Formula, Symmetry, Case, Method, Calculated bandgap energy [eV], measured
Nb₂CaO₄, #57, -, HSE06, 2.1, -
LiCu2PS4, Pmn21, -, HSE06, 2.8, -
W₈RuLu₁₅O₄₈, #3, -, r2SCAN, 1.1, -
Ga₂Sr₅Ge, #140, -, r2SCAN, 0.0, -
NbO(AsO4), Cc, -, HSE06, 5.0, -
Sn₂MgCa₂Li₂Te₆, #160, -, G0W0 with spin-orbit coupling, 1.2, -
MoBiCaNaO₆, #4, -, r2SCAN, 3.3, -
La2Au2Ti3O10, Cmce, -, HSE06, 1.3, -
MoMgCa₂O₆, #14, -, DD-r2SCANH with spin-orbit coupling, 4.7, -
Ca3(PO4)2, R-3m, -, DD-r2SCANH, 9.5, -
AuLa₂Cs₃S₄, #11, -, r2SCANh, 1.5, -
UNa₂SiO₆, #11, -, HSE06, 4.0, -
CdSnO₃ (cadmium metastannate), #161, -, an optimally tuned hybrid with spin-orbit coupling, 2.9, CdSnO3 (perovskite): band gap = 3.0 eV
Ti₁₁NiO₂₄, #65, -, r2SCAN+U, 0.2, -
ZnBaAsF, #129, start: r²SCAN, GW (G0W0 from r2SCAN), 1.3, -
Ni6RuZn, P4/mmm, -, r2SCAN, 0.0, -